First-principles data

According to r2SCAN meta-GGA, PdRu2O4 (space group Ima2) has a ρ of 7.80 g cm⁻³, a formation energy with respect to competing phases of 318 meV atom⁻¹, a crystal binding energy relative to isolated atoms of 4.71 eV per atom and a N(E_F) of 0.39 per eV per atom.
At the r²SCAN+rVV10 level, MgS (space group P6_3/mmc) shows a theoretical energy band gap of 3.60 eV.